Computed values

Ta$_{2}$AlC (space group P6$_{3}$/mmc), $\mathrm{Sb_{i}}$
functional: RPBE on r2SCAN geometries
remark: not checked against measurements; it pushes an atom of Al off its site
heat of solution of Sb from bulk antimony: 3.25 eV

MoP (molybdenum phosphide) (space group P-6m2), $\mathrm{Sn_{Mo}}$
functional: RPBE on r2SCAN geometries
remark: not checked against measurements
Sn impurity formation energy, referenced to bulk Sn and bulk Mo: 4.78 eV

V (vanadium) (space group Im-3m), $\mathrm{F_{i}}$, most stable position, F coordination: 6 V, F source: F$_{2}$(g)
functional: RPBE on rescaled r2SCAN geometries
remark: not checked against measurements; run without spin, though r2SCAN would give the crystal moments
solution energy without ZPE correction: -1.59 eV
ZPE-corrected solution energy (ZPE from r2SCAN): -1.55 eV

V$_{2}$N (divanadium nitride) (space group P-31m), O bound to the V vacancy, O adjacent to 5 V and 2 N, including the cost of creating the V vacancy, relative to gas-phase O$_{2}$ and pure vanadium
functional: PBEsol on rescaled r2SCAN geometries
remark: not checked against measurements
solution energy without ZPE correction: -0.41 eV
ZPE-corrected solution energy (ZPE from r2SCAN): -0.37 eV

an extra Mg atom in amorphous silicon oxycarbide with 9% C and no H, charge 0, mean over cells' lowest sites
functional: r2SCAN
remark: not checked against measurements; the glass is a bond-switching model
insertion energy relative to bulk Mg: -0.52 eV
E$_{sol}$ vs. isolated Mg atom: -2.23 eV

interstitial Rh in amorphous Ga$_{2}$O$_{3}$, charge state -1, E$_{F}$ at midgap, averaged over the lowest-energy site of each cell
functional: DD-PBE0 on r2SCAN geometries
remark: not checked against measurements; a learned potential made the glass; charge or spin leaves the guest in some cells; an electronic state is unsure; this method may prefer other sites
E$_{sol}$ vs. isolated Rh atom: -0.27 eV

Ta$_{4}$N$_{3}$ (space group I4/mmm), $\mathrm{Ga_{i}}$, defect rock salt, vacancies ordered
functional: optB86b-vdW on r2SCAN geometries
remark: not checked against measurements
heat of solution of Ga from bulk gallium: 4.35 eV

OsAl (space group Pm-3m), $\mathrm{Be_{Al}}$
functional: r2SCAN
remark: not checked against measurements
Be impurity formation energy, referenced to bulk Be and bulk Al: 1.27 eV

interstitial Pt in amorphous Ru$_{72}$B$_{28}$, relaxed from the largest voids, site-averaged
functional: r2SCAN
remark: not checked against measurements; a learned potential made the glass
insertion energy relative to bulk Pt: 0.80 eV

interstitial Pd in a-SiN:H with 20 at.% H, charge state +2, E$_{F}$ at midgap, averaged over the lowest-energy site of each cell
functional: r2SCAN
remark: not checked against measurements; the glass is a bond-switching model; the guest binds to a flaw of the glass in some cells
insertion energy relative to bulk Pd: 3.65 eV
E$_{sol}$ vs. isolated Pd atom: -0.45 eV

Ti$_{2}$AlN (space group P6$_{3}$/mmc), $\mathrm{Ge_{N}}$
functional: PBEsol on r2SCAN geometries
remark: not checked against measurements
defect formation energy of dissolved Ge, chemical potentials set by bulk Ge and N$_{2}$: 6.35 eV

Ni$_{3}$Si (trinickel silicide) (space group Pm-3m), $\mathrm{Mo_{Si}}$
functional: r2SCAN
remark: not checked against measurements
Mo impurity formation energy, referenced to bulk Mo and bulk Si: 2.04 eV

one extra Sn atom in carbon-doped silicon oxide (SiCOH) with a 1:3 methyl-to-Si ratio, charge state +1, E$_{F}$ at midgap, averaged over the lowest-energy site of each cell
functional: r2SCAN+rVV10 on r2SCAN geometries
remark: not checked against measurements; the glass is a bond-switching model
insertion energy relative to bulk Sn: 2.34 eV
E$_{sol}$ vs. isolated Sn atom: -1.05 eV

ZrB$_{2}$ (zirconium diboride) (space group P6/mmm), $\mathrm{Ag_{Zr}}$, chemical potentials bounded by the elemental phases or spontaneous vacancy formation, competing compounds not considered
functional: RPBE on r2SCAN geometries
remark: not checked against measurements; may not be converged with the cell's size
solution energy of Ag under Zr-rich conditions, relative to bulk Ag: 5.72 eV
solution energy of Ag under B-rich conditions, relative to bulk Ag: 2.73 eV

NiSi$_{2}$ (nickel disilicide) (space group Fm-3m), $\mathrm{Bi_{Si}}$, chemical potentials bounded by the elemental phases or spontaneous vacancy formation, competing compounds not considered
functional: PBEsol on r2SCAN geometries
remark: not checked against measurements
solution energy of Bi under Ni-rich conditions, relative to bulk Bi: 2.28 eV
solution energy of Bi under Si-rich conditions, relative to bulk Bi: 2.95 eV

VN (space group P-6m2), Au on V's site, rich limits set by the pure elements or spontaneous vacancies, ignoring other compounds
functional: r2SCAN
remark: not checked against measurements
solution energy of Au under V-rich conditions, relative to bulk Au: 7.82 eV
solution energy of Au under N-rich conditions, relative to bulk Au: 5.12 eV

interstitial Co in amorphous La$_{2}$O$_{3}$, charge state +2, E$_{F}$ at midgap, averaged over the lowest-energy site of each cell
functional: PBEsol on r2SCAN geometries
remark: not checked against measurements; a learned potential made the glass; the glass settled further in some cells; this method may prefer other sites
insertion energy relative to bulk Co: 1.18 eV
E$_{sol}$ vs. isolated Co atom: -4.64 eV

ZrSi$_{2}$ (zirconium disilicide) (space group Cmcm), $\mathrm{Cu_{Si}}$, most stable of the symmetry-inequivalent sites, chemical-potential limits from the pure elements or the onset of spontaneous vacancies, other compounds neglected
functional: RPBE on r2SCAN geometries
remark: not checked against measurements
solution energy of Cu under Zr-rich conditions, relative to bulk Cu: -0.72 eV
solution energy of Cu under Si-rich conditions, relative to bulk Cu: 0.11 eV

Hf (hafnium) (space group P6$_{3}$/mmc), $\mathrm{Ta_{Hf}}$
functional: r2SCAN
remark: not checked against measurements
heat of solution of Ta from bulk tantalum: 0.62 eV

extra Sn atom in hydrogenated amorphous silicon carbide (SiC:H) with 42% H, q = 0, ensemble mean over amorphous models, lowest-energy site in each
functional: r2SCAN
remark: not checked against measurements; the glass is a bond-switching model
insertion energy relative to bulk Sn: 1.79 eV
E$_{sol}$ vs. isolated Sn atom: -1.34 eV

single Ir impurity atom in amorphous BN with sp² bonding, charge state -1, E$_{F}$ at midgap, averaged over the lowest-energy site of each cell
functional: PBEsol on r2SCAN geometries
remark: not checked against measurements; the glass is a bond-switching model; the glass settled further in some cells
insertion energy relative to bulk Ir: 2.34 eV
E$_{sol}$ vs. isolated Ir atom: -6.04 eV

TiB$_{2}$ (titanium diboride) (space group P6/mmm), $\mathrm{Ir_{Ti}}$, chemical potentials bounded by the elemental phases or spontaneous vacancy formation, competing compounds not considered
functional: PBEsol on r2SCAN geometries
remark: not checked against measurements; may not be converged with the cell's size
solution energy of Ir under Ti-rich conditions, relative to bulk Ir: 5.12 eV
solution energy of Ir under B-rich conditions, relative to bulk Ir: 1.74 eV

amorphous phase of MgSiO$_{3}$, one H2O molecule, at the minimum-energy site of one simulation cell, centre 2.52 Å from the closest atom of the guest-free glass, closest contact H···O = 1.73 Å
functional: r2SCAN on r2SCAN+rVV10 geometries
remark: not checked against measurements; a learned potential made the glass; for the intact gas, which may also react with the glass
energy of solution from the gas phase (negative if energetically favourable): -1.23 eV

Ni$_{3}$Al (trinickel aluminide) (space group Pm-3m), I bound to the Ni vacancy, 11 Ni and 1 Al around I, one Al hop giving V_Al + Al_Ni, vacancy E$_{f}$ included, relative to I in I2(g) and removed Ni in its elemental phase
functional: RPBE on rescaled r2SCAN geometries
remark: not checked against measurements; run without spin, though r2SCAN would give the crystal moments
solution energy without ZPE correction: 3.07 eV
ZPE-corrected solution energy (ZPE from r2SCAN): 3.09 eV

IrSi (space group Pnma), Ag on Ir's site
functional: PBEsol on r2SCAN geometries
remark: not checked against measurements
Ag impurity formation energy, referenced to bulk Ag and bulk Ir: 1.36 eV

NbN (niobium nitride) (space group P-6m2), $\mathrm{Cl_{i}}$, lowest-energy site, Cl kicks out N and occupies its site, Cl coordinated by 6 Nb and 9 N, host N displaced off-lattice, Cl referenced to HCl with H$_{2}$ as by-product
functional: RPBE on rescaled r2SCAN geometries
remark: not checked against measurements; the small cell strains the interstitial, raising its energy
solution energy without ZPE correction: 8.96 eV
ZPE-corrected solution energy (ZPE from r2SCAN): 8.99 eV

NbC (niobium carbide) (space group Fm-3m), $\mathrm{Os_{Nb}}$, chemical potentials bounded by the elemental phases or spontaneous vacancy formation, competing compounds not considered
functional: r2SCAN
remark: not checked against measurements
solution energy of Os under Nb-rich conditions, relative to bulk Os: 2.49 eV
solution energy of Os under C-rich conditions, relative to bulk Os: 2.43 eV

an extra Pt atom in amorphous InGaZnO4, charge +3, Fermi level at mid-gap, mean over cells' lowest sites
functional: DD-PBE0 on r2SCAN geometries
remark: not checked against measurements; a learned potential made the glass
E$_{sol}$ vs. isolated Pt atom: -4.75 eV

MoN (molybdenum mononitride) (space group Pnma), $\mathrm{Nb_{i}}$
functional: PBEsol on r2SCAN geometries
remark: not checked against measurements; the perfect host can distort, which makes this less sure; it pushes an atom of Mo off its site
heat of solution of Nb from bulk niobium: 7.13 eV

an extra Ir atom in amorphous TiSi2O6, charge -1, Fermi level at mid-gap, mean over cells' lowest sites
functional: r2SCAN
remark: not checked against measurements; a learned potential made the glass; the glass settled further in some cells
insertion energy relative to bulk Ir: 4.53 eV
E$_{sol}$ vs. isolated Ir atom: -2.58 eV

RhSi (rhodium silicide) (space group Pnma), $\mathrm{C_{i}}$, minimum-energy position, for CH$_{4}$ decomposing to dissolved C and free H$_{2}$
functional: r2SCAN+rVV10 on rescaled r2SCAN geometries
remark: not checked against measurements
solution energy without ZPE correction: 4.50 eV
ZPE-corrected solution energy (ZPE from r2SCAN): 3.94 eV

MoSi$_{2}$ (molybdenum disilicide) (space group I4/mmm), $\mathrm{Ga_{i}}$
functional: r2SCAN
remark: not checked against measurements; may not be converged with the cell's size; it pushes an atom of Si off its site
heat of solution of Ga from bulk gallium: 5.46 eV